Simulation summary

A neutral magnesium vacancy (next to 3 S and 1 Se) in monoclinic MgCdSSe [Cm, #8] (36 atoms/cell) was studied in PBEsol (remark: doubtful: the moment doesn't fit the electron count, so bands are partly filled on this k-mesh), where its net magnetic moment of the simulation cell (spin only) equals 0.765 Bohr magnetons and its maximum atom-resolved spin moment equals 0.119 Bohr magnetons.